Crystal & Symmetry & Method & Remark & Result \\
\hline
Fe2Ta2TeSe5 & Pm & rVV10 & not the ground state & energy of mixing from FeTaTe3 and FeTaSe3 in the P21/m structure 10.42 meV/atom; Poisson's ratio (Hill average) 0.258 \\
FeTaTeSe2 & Pm, #6 & DFT (LDA) & not the ground state; doubtful: it includes the strain energy of another functional's geometry & energy of mixing from FeTaTe3 and FeTaSe3 in the P21/m structure 27.07 meV/atom \\